Calculated properties

PET-MAD-S 1.6 (machine-learned potential) run on ordered Zr₀.₅Ti₀.₅N (P4/mmm), neutral Zr vacancy (V_Zr), 32-atom cell, from the pure elements finished: formation enthalpy = 3.51 eV
DFT-PBE run on vacancy-ordered double perovskite caesium hexachloromolybdate(IV), neutral Mo vacancy (V_Mo), 36-atom cell, from the pure elements finished: formation enthalpy = 6.59 eV
SevenNet-l3i5 (machine-learned potential) run on STe₂Y₂, neutral S-on-Te antisite defect (S_Te) in a sheet, 35-atom cell, from the pure elements finished: formation enthalpy = -1.16 eV
PET-OMat-S (machine-learned potential) run on CeMg2Si2-type As₂BaPd₂, neutral Pd vacancy (V_Pd), 30-atom cell, from the pure elements (remark: doubtful: it relaxed to a cell whose proportions differ from the given one's by over 8%) finished: formation enthalpy = 1.03 eV
PET-OMAD-S (machine-learned potential) run on InN₄Sc₂Y (P2/m), neutral In-on-Sc antisite defect (In_Sc) (site 1 of 2), 32-atom cell, from the pure elements finished: formation enthalpy = 4.69 eV
DFT-PBEsol run on Al₃Cu₂ (P1̄), neutral Al-on-Cu antisite defect (Al_Cu), 35-atom cell, Cu-rich finished: formation enthalpy = 0.66 eV
DFT-PBE run on ordered Si₀.₅Ge₀.₅ (P1), neutral Ge vacancy (V_Ge) (site 4 of 4), 32-atom cell, Si-rich (remark: doubtful: it includes the strain energy of another functional's geometry) finished: formation enthalpy = 2.68 eV
DFT-PBEsol run on NiAs-type NiTe (P63/mmc), neutral B interstitial, under +0.5% of biaxial strain in the (0001) plane, 32-atom cell, Te-rich finished: formation enthalpy = 2.78 eV
SevenNet-l3i5 (machine-learned potential) run on yttrium orthoniobate (YNbO₄) (P2/c), neutral H interstitial defect (Hᵢ), 24-atom cell, from the pure elements finished: formation enthalpy = 1.21 eV
PBE+D3(BJ) run on HfS₄Se₂Sn₂ (P3m1), neutral Se-on-Sn antisite defect (Se_Sn) (next to 3 S and 3 Se), 36-atom cell, from the pure elements finished: formation enthalpy = 1.74 eV
DFT-PBEsol run on Nb2CSn MAX phase (P63/mmc), neutral Sn vacancy, 32-atom cell, from the pure elements finished: formation enthalpy = 1.88 eV
SevenNet-l3i5 (machine-learned potential) run on BaCd2Sb2 (P-3m1), neutral Sb vacancy, 30-atom cell, from the pure elements finished: formation enthalpy = 1.05 eV
DFT-r2SCAN run on MnO₂Zn (P1), neutral Zn vacancy (V_Zn) (site 2 of 2), 32-atom cell, from the pure elements (remark: doubtful: it includes the strain energy of another functional's geometry) finished: formation enthalpy = 3.07 eV
DFT-PBE run on Sr2TiNbO6 (I4/m), neutral Sr vacancy, 30-atom cell, from the pure elements finished: formation enthalpy = 3.18 eV
BLYP+D3 run on ordered Ga₀.₂₅Al₀.₇₅As (Amm2), neutral Ga self-interstitial (Gaᵢ), 64-atom cell, from the pure elements (remark: doubtful: it includes the strain energy of another functional's geometry) finished: formation enthalpy = 3.49 eV
DFT-r2SCAN run on O₇ScSi₂Y (C2/m), neutral Si self-interstitial (Siᵢ), 44-atom cell, from the pure elements finished: formation enthalpy = 4.94 eV